Calculated properties

Formula	Symmetry	Theory	Bulk modulus [GPa]
Au2LuSn	Fm-3m	MACE-MPA-0 (machine-learned potential)	95
Al2LaMgNi2	P-3m1	MACE-MPA-0 (machine-learned potential)	68